Computed values

ωB97M-V//ωB97X-D3(BJ) predicts that electron-impact ion-pair formation from gas-phase GaClI₂ giving GaI₂⁺ and Cl⁻ (remark: not checked against measurements) has a thermochemical threshold energy at 0 K of 7.80 eV.
CCSD(T)//ωB97X-D3(BJ) predicts that gas-phase dissociative ionisation to a cation made up of loosely bound fragments (InH₃(AsH₃) + e⁻ → InH₃⁺ + AsH₃ + 2e⁻) (remark: not checked against measurements) has a thermochemical threshold energy at 0 K of 9.92 eV.
PBE0-D3(BJ)//ωB97X-D3(BJ) predicts that the gas-phase dissociative electron attachment e⁻ + BCl(OtBu) → BCl + OtBu⁻ (remark: not checked against measurements) has a thermochemical threshold energy at 0 K of 2.73 eV.
CCSD(T)//ωB97X-D3(BJ) gives dissociative electron capture by gaseous GeCl(OH)₂ to give Ge(OH)₂ + Cl⁻ (remark: not checked against measurements) a thermochemical threshold energy at 0 K of -1.74 eV.